Calculated properties

RPBE run on WC-type NTa, diffusion of the F_N-V_N complex, path: the lowest for long-range travel within one plane (remark: a doubtful electronic state; not checked against measurements) finished: diffusion barrier = 3.11 eV
optB86b-vdW on r²SCAN geometries run on AlNi (Pm-3m), Fe diffusion via vacancies, Ni-site substitutional–vacancy pair, vacancy also on the Ni site (remark: not checked against measurements; an upper bound; activation energies built on it missed their lab check) finished: migration barrier in all three dimensions = 2.83 eV, highest transition-state energy among the impurity hops, referenced to the ground-state impurity–vacancy complex = 2.83 eV
HSE06 on r²SCAN geometries run on HfC (Fm-3m), Cu migration by the vacancy mechanism, on Hf's site, paired with a vacancy of Hf (remark: not checked against measurements; a lower path may be missing; a hybrid on so coarse a k-mesh is unreliable in a metal; activation energies built on it missed their lab check) finished: migration barrier in all three dimensions = 5.90 eV
optB86b-vdW on r²SCAN geometries run on Si3Ti5 (P63/mcm), Au interstitial migration (remark: not checked against measurements) finished: migration energy along [001] = 0.59 eV, upper bound on the migration barrier for three-dimensional diffusion = 3.64 eV, E_sol of Au at the highest saddle point (μ_Au = E_bulk) = 1.68 eV, E_int − E_min, with E_int for the true interstitial and E_min for the lowest-energy form, on a host site = 0.47 eV, migration barrier for purely interstitial diffusion, without occupying a host lattice site = 0.12 eV